First-principles data

| Formula | Symmetry | Case | Method | Energy relative to the unstrained cell [meV/atom] | Mean in-plane stress, positive in tension [GPa] |
|---|---|---|---|---|---|
| monoclinic InAl3N3P | No. 6 | -0.75% equibiaxial strain in (001) | DFT-r2SCAN | 1.560 | -2.298 |
| SnGe2C | R3m | -2% biaxial strain in the (0001) plane | PET-OMAD-S (machine-learned potential) | 9.720 | -4.271 |